Calculated properties

a-InGaZnO4 obtained at a quenching rate of 3 K ps⁻¹, O atom (bonded to 3 In and 1 Ga; 2.61 Å from the defect) at interstitial H (charge -1; as a hydroxyl; nearest metals In at 2.5 Å, Zn at 2.6 Å, In at 2.6 Å, Ga at 2.8 Å and Zn at 2.8 Å) by HSE06 on r²SCAN geometries (remark: such values missed their lab check; a learned potential made the glass; it may ionize in a larger cell; metals trap two of the electrons, and in HSE06 such forms are almost never as stable as charge +1) => ¹⁷O quadrupolar coupling constant C_Q -1.90 MHz
a-In–Ga–Zn–O with cation ratio In:Ga:Zn = 3:1:2, O atom (bonded to 2 In and 2 Zn; to 1 In and 2 Zn without the defect; 3.00 Å from the defect) at interstitial H (charge -1; as H on metal; nearest metals Ga at 1.6 Å, Zn at 2.1 Å, In at 3.1 Å, Zn at 3.2 Å and In at 3.3 Å) by r2SCAN (remark: such values missed their lab check; a learned potential made the glass; usually not the lowest form at this charge; includes a lasting rearrangement of the glass) => ¹⁷O quadrupolar coupling constant C_Q 1.51 MHz, EFG tensor asymmetry 0.31
a-In–Ga–Zn–O with cation ratio In:Ga:Zn = 5:1:6, O atom (bonded to 2 In and 1 Zn; to 2 In and 2 Zn without the defect; 2.21 Å from the defect) at an O vacancy holding one H (charge +1; as H on metal; the missing O was bonded to 2 In and 2 Zn; nearest metals Zn at 2.2 Å, In at 2.2 Å, Zn at 2.6 Å, Zn at 2.6 Å and In at 2.7 Å) by r2SCAN (remark: such values missed their lab check; a learned potential made the glass) => ¹⁷O quadrupolar coupling constant C_Q 4.77 MHz, EFG tensor asymmetry 0.15